## Mo₃PtSe₂S₂Te₄ (Cm)
HSE06 results
remark: doubtful: it includes the strain energy of another functional's geometry
mixing enthalpy with respect to R3m Mo₃PtS₄Te₄ and R3m Mo₃PtSe₄Te₄: 6.068 meV per atom